Simulation summary

Formula	Symmetry	Method	Remark	Formation energy referenced to the P$\bar{3}$1m phases of Na$_2$SnF$_6$ and Na$_2$SnCl$_6$ [meV per atom]
SnNa$_2$Cl$_4$F$_2$	C2/m, No. 12	SG4	doubtful: it includes the strain energy of another functional's geometry	5.850